With HISS, we obtain for VFe₄AlSi₂ (No. 166) a bulk modulus B of 292 GPa. With PET-OMAD-S (machine-learned potential), we obtain for HfTiC₂ (No. 123) a bulk modulus B of 248 GPa. Calculations on CoRhSi4 (P4/mmm) with DFT (r2SCAN) yield a bulk modulus B of 190 GPa. With MACE-MPA-0 (machine-learned potential), we obtain for IrGe (P213) a bulk modulus B of 214 GPa.